First-principles data

crystal & symmetry & theory & calculated minimum direct band gap [eV] \\
\hline
RbKAuP & P2$_{1}$/m, no. 11 & DFT-HSE06 & 1.506 \\